DFT results

Calculations on HfTiSnC [P63mc, No. 186] with r²SCAN (remark: metallic, and in good metals electrons carry most of the heat) yield a bulk/shear modulus ratio of 1.50, a P-wave velocity VP of 5.45 km/s, a speed of sound (transverse waves) of 3.24 km/s, a Debye sound velocity vD of 3.58 km/s, a Debye characteristic temperature of 422 K and a minimum lattice contribution to the thermal conductivity of 1.0 W/m·K.

Calculations on Ti2NiPtAl2 [P-6m2, No. 187] with r²SCAN (remark: metallic, and in good metals electrons carry most of the heat) yield a bulk/shear modulus ratio of 2.67, a P-wave velocity VP of 5.58 km/s, a speed of sound (transverse waves) of 2.79 km/s, a Debye sound velocity vD of 3.13 km/s, a Debye characteristic temperature of 381 K and a minimum lattice contribution to the thermal conductivity of 1.0 W/m·K.

With r²SCAN, we obtain for YHfZn17 [R3m] (remark: metallic, and in good metals electrons carry most of the heat) a bulk/shear modulus ratio of 1.57, a P-wave velocity VP of 4.88 km/s, a speed of sound (transverse waves) of 2.86 km/s, a Debye sound velocity vD of 3.17 km/s, a Debye characteristic temperature of 383 K and a minimum lattice contribution to the thermal conductivity of 0.97 W/m·K.

Calculations on Ca2MnNi3As4 [P-4m2, No. 115] with r²SCAN (remark: metallic, and in good metals electrons carry most of the heat) yield a bulk/shear modulus ratio of 2.25, a P-wave velocity VP of 5.05 km/s, a speed of sound (transverse waves) of 2.67 km/s, a Debye sound velocity vD of 2.98 km/s, a Debye characteristic temperature of 346 K and a minimum lattice contribution to the thermal conductivity of 0.88 W/m·K.

Calculations on Sr3Pt4Al4 [I-43m, No. 217] with r²SCAN (remark: metallic, and in good metals electrons carry most of the heat) yield a bulk/shear modulus ratio of 3.63, a P-wave velocity VP of 3.78 km/s, a speed of sound (transverse waves) of 1.70 km/s, a Debye sound velocity vD of 1.92 km/s, a Debye characteristic temperature of 203 K and a minimum lattice contribution to the thermal conductivity of 0.51 W/m·K.

Calculations on Sr2BiO4 [Pbam, No. 55] with r²SCAN (remark: metallic, and in good metals electrons carry most of the heat) yield a bulk/shear modulus ratio of 2.07, a P-wave velocity VP of 4.99 km/s, a speed of sound (transverse waves) of 2.71 km/s, a Debye sound velocity vD of 3.02 km/s, a Debye characteristic temperature of 356 K and a minimum lattice contribution to the thermal conductivity of 0.90 W/m·K.

With r²SCAN, we obtain for orthorhombic distrontium germanide [Pnma, No. 62] a bulk/shear modulus ratio of 1.65, a P-wave velocity VP of 3.65 km/s, a speed of sound (transverse waves) of 2.11 km/s, a Debye sound velocity vD of 2.34 km/s, a Debye characteristic temperature of 216 K and a minimum lattice contribution to the thermal conductivity of 0.42 W/m·K.

With r²SCAN, we obtain for Ta3Cr3C [Fd-3m] (remark: metallic, and in good metals electrons carry most of the heat) a bulk/shear modulus ratio of 1.78, a P-wave velocity VP of 6.16 km/s, a speed of sound (transverse waves) of 3.49 km/s, a Debye sound velocity vD of 3.88 km/s, a Debye characteristic temperature of 486 K and a minimum lattice contribution to the thermal conductivity of 1.3 W/m·K.

With r²SCAN, we obtain for MnFeSi [P-62m] (remark: metallic, and in good metals electrons carry most of the heat) a bulk/shear modulus ratio of 1.94, a P-wave velocity VP of 6.70 km/s, a speed of sound (transverse waves) of 3.70 km/s, a Debye sound velocity vD of 4.12 km/s, a Debye characteristic temperature of 535 K and a minimum lattice contribution to the thermal conductivity of 1.5 W/m·K.

Calculations on Zr2CuGe [P21/m, No. 11] with r²SCAN (remark: metallic, and in good metals electrons carry most of the heat) yield a bulk/shear modulus ratio of 1.98, a P-wave velocity VP of 5.58 km/s, a speed of sound (transverse waves) of 3.07 km/s, a Debye sound velocity vD of 3.42 km/s, a Debye characteristic temperature of 386 K and a minimum lattice contribution to the thermal conductivity of 0.94 W/m·K.

Calculations on PdAuSi [F-43m] with r²SCAN (remark: metallic, and in good metals electrons carry most of the heat) yield a bulk/shear modulus ratio of 4.48, a P-wave velocity VP of 4.26 km/s, a speed of sound (transverse waves) of 1.77 km/s, a Debye sound velocity vD of 2.00 km/s, a Debye characteristic temperature of 234 K and a minimum lattice contribution to the thermal conductivity of 0.67 W/m·K.

Calculations on CaIn2Sb2 [P63/mmc, No. 194] with r2SCAN+rVV10 (remark: metallic, and in good metals electrons carry most of the heat) yield a bulk/shear modulus ratio of 1.76, a P-wave velocity VP of 3.79 km/s, a speed of sound (transverse waves) of 2.15 km/s, a Debye sound velocity vD of 2.39 km/s, a Debye characteristic temperature of 225 K and a minimum lattice contribution to the thermal conductivity of 0.45 W/m·K.

Calculations on CaPtGe [Imm2, No. 44] with r²SCAN (remark: metallic, and in good metals electrons carry most of the heat) yield a bulk/shear modulus ratio of 2.18, a P-wave velocity VP of 4.22 km/s, a speed of sound (transverse waves) of 2.25 km/s, a Debye sound velocity vD of 2.52 km/s, a Debye characteristic temperature of 277 K and a minimum lattice contribution to the thermal conductivity of 0.66 W/m·K.

With r2SCAN+U, we obtain for Ca2Fe3O8 [P-1, No. 2] a bulk/shear modulus ratio of 2.50, a P-wave velocity VP of 6.83 km/s, a speed of sound (transverse waves) of 3.49 km/s, a Debye sound velocity vD of 3.91 km/s, a Debye characteristic temperature of 511 K and a minimum lattice contribution to the thermal conductivity of 1.5 W/m·K.

With r2SCAN+rVV10, we obtain for La4SbAs2Se [P2/m, No. 10] (remark: metallic, and in good metals electrons carry most of the heat) a bulk/shear modulus ratio of 1.70, a P-wave velocity VP of 4.45 km/s, a speed of sound (transverse waves) of 2.55 km/s, a Debye sound velocity vD of 2.84 km/s, a Debye characteristic temperature of 271 K and a minimum lattice contribution to the thermal conductivity of 0.55 W/m·K.

With r²SCAN, we obtain for La7Ir4Pd [Cm] (remark: metallic, and in good metals electrons carry most of the heat) a bulk/shear modulus ratio of 3.56, a P-wave velocity VP of 3.01 km/s, a speed of sound (transverse waves) of 1.36 km/s, a Debye sound velocity vD of 1.53 km/s, a Debye characteristic temperature of 150 K and a minimum lattice contribution to the thermal conductivity of 0.34 W/m·K.

With r²SCAN, we obtain for CoIr [C2/m, No. 12] (remark: metallic, and in good metals electrons carry most of the heat) a bulk/shear modulus ratio of 2.01, a P-wave velocity VP of 5.20 km/s, a speed of sound (transverse waves) of 2.85 km/s, a Debye sound velocity vD of 3.17 km/s, a Debye characteristic temperature of 404 K and a minimum lattice contribution to the thermal conductivity of 1.1 W/m·K.

Calculations on Ni4Cu4Ga [I4/mmm] with r²SCAN (remark: metallic, and in good metals electrons carry most of the heat) yield a bulk/shear modulus ratio of 2.41, a P-wave velocity VP of 5.50 km/s, a speed of sound (transverse waves) of 2.84 km/s, a Debye sound velocity vD of 3.18 km/s, a Debye characteristic temperature of 423 K and a minimum lattice contribution to the thermal conductivity of 1.2 W/m·K.

Calculations on BiScS2 [R-3m] with r²SCAN (remark: metallic, and in good metals electrons carry most of the heat) yield a bulk/shear modulus ratio of 3.02, a P-wave velocity VP of 4.21 km/s, a speed of sound (transverse waves) of 2.02 km/s, a Debye sound velocity vD of 2.27 km/s, a Debye characteristic temperature of 232 K and a minimum lattice contribution to the thermal conductivity of 0.54 W/m·K.

Calculations on Ba2La2O5 [Pnma, No. 62] with r²SCAN yield a bulk/shear modulus ratio of 2.58, a P-wave velocity VP of 4.26 km/s, a speed of sound (transverse waves) of 2.15 km/s, a Debye sound velocity vD of 2.41 km/s, a Debye characteristic temperature of 261 K and a minimum lattice contribution to the thermal conductivity of 0.63 W/m·K.

Calculations on Ti4Sn2CN [P-3m1, No. 164] with r²SCAN (remark: metallic, and in good metals electrons carry most of the heat) yield a bulk/shear modulus ratio of 1.58, a P-wave velocity VP of 6.40 km/s, a speed of sound (transverse waves) of 3.75 km/s, a Debye sound velocity vD of 4.15 km/s, a Debye characteristic temperature of 505 K and a minimum lattice contribution to the thermal conductivity of 1.3 W/m·K.

Calculations on Mg3Ti2O7 [Cmc21, No. 36] with r²SCAN yield a bulk/shear modulus ratio of 1.91, a P-wave velocity VP of 8.66 km/s, a speed of sound (transverse waves) of 4.81 km/s, a Debye sound velocity vD of 5.36 km/s, a Debye characteristic temperature of 738 K and a minimum lattice contribution to the thermal conductivity of 2.2 W/m·K.

With r²SCAN, we obtain for Sr2Rh2Sb [C2/c, No. 15] (remark: metallic, and in good metals electrons carry most of the heat) a bulk/shear modulus ratio of 2.25, a P-wave velocity VP of 4.00 km/s, a speed of sound (transverse waves) of 2.11 km/s, a Debye sound velocity vD of 2.36 km/s, a Debye characteristic temperature of 243 K and a minimum lattice contribution to the thermal conductivity of 0.55 W/m·K.

Calculations on Ti6Co5Rh [Immm, No. 71] with r²SCAN (remark: metallic, and in good metals electrons carry most of the heat) yield a bulk/shear modulus ratio of 1.98, a P-wave velocity VP of 6.36 km/s, a speed of sound (transverse waves) of 3.49 km/s, a Debye sound velocity vD of 3.89 km/s, a Debye characteristic temperature of 485 K and a minimum lattice contribution to the thermal conductivity of 1.3 W/m·K.

With r²SCAN, we obtain for Sr3Co3N5 [P-1, No. 2] a bulk/shear modulus ratio of 2.24, a P-wave velocity VP of 5.63 km/s, a speed of sound (transverse waves) of 2.98 km/s, a Debye sound velocity vD of 3.33 km/s, a Debye characteristic temperature of 408 K and a minimum lattice contribution to the thermal conductivity of 1.1 W/m·K.

With r²SCAN, we obtain for CoNiIrGa [F-43m] (remark: metallic, and in good metals electrons carry most of the heat) a bulk/shear modulus ratio of 4.06, a P-wave velocity VP of 4.72 km/s, a speed of sound (transverse waves) of 2.03 km/s, a Debye sound velocity vD of 2.30 km/s, a Debye characteristic temperature of 295 K and a minimum lattice contribution to the thermal conductivity of 0.91 W/m·K.

With r2SCAN+U, we obtain for Sr2MnZrO6 [Fm-3m, No. 225] a bulk/shear modulus ratio of 1.63, a P-wave velocity VP of 7.64 km/s, a speed of sound (transverse waves) of 4.44 km/s, a Debye sound velocity vD of 4.93 km/s, a Debye characteristic temperature of 634 K and a minimum lattice contribution to the thermal conductivity of 1.7 W/m·K.

With r²SCAN, we obtain for Ti3TaNi2 [P4/mmm, No. 123] (remark: metallic, and in good metals electrons carry most of the heat) a bulk/shear modulus ratio of 4.08, a P-wave velocity VP of 5.10 km/s, a speed of sound (transverse waves) of 2.19 km/s, a Debye sound velocity vD of 2.48 km/s, a Debye characteristic temperature of 300 K and a minimum lattice contribution to the thermal conductivity of 0.88 W/m·K.

Calculations on Pa2C2S [C2/c, No. 15] with r²SCAN (remark: metallic, and in good metals electrons carry most of the heat) yield a bulk/shear modulus ratio of 1.66, a P-wave velocity VP of 4.56 km/s, a speed of sound (transverse waves) of 2.64 km/s, a Debye sound velocity vD of 2.93 km/s, a Debye characteristic temperature of 340 K and a minimum lattice contribution to the thermal conductivity of 0.83 W/m·K.

With r2SCAN+rVV10, we obtain for CaHfSb2 [R-3m, No. 166] (remark: metallic, and in good metals electrons carry most of the heat) a bulk/shear modulus ratio of 1.68, a P-wave velocity VP of 4.00 km/s, a speed of sound (transverse waves) of 2.30 km/s, a Debye sound velocity vD of 2.56 km/s, a Debye characteristic temperature of 252 K and a minimum lattice contribution to the thermal conductivity of 0.52 W/m·K.

Calculations on La2AgIn [Fm-3m, No. 225] with r²SCAN (remark: metallic, and in good metals electrons carry most of the heat) yield a bulk/shear modulus ratio of 3.25, a P-wave velocity VP of 3.17 km/s, a speed of sound (transverse waves) of 1.48 km/s, a Debye sound velocity vD of 1.67 km/s, a Debye characteristic temperature of 160 K and a minimum lattice contribution to the thermal conductivity of 0.35 W/m·K.

Calculations on PtAg4Au [C2/m] with r²SCAN (remark: metallic, and in good metals electrons carry most of the heat) yield a bulk/shear modulus ratio of 3.67, a P-wave velocity VP of 3.66 km/s, a speed of sound (transverse waves) of 1.64 km/s, a Debye sound velocity vD of 1.85 km/s, a Debye characteristic temperature of 214 K and a minimum lattice contribution to the thermal conductivity of 0.59 W/m·K.